Computed values

AsGa, substitutional boron on the gallium site neighboring a vacancy on the gallium sublattice (B_Ga–V_Ga), q = -1, point group Cs
functional: RPBE at r2SCAN's lattice
average B–As bond length (4 bonds of the defect B, 64-site supercell, single k-point): 2.159 Å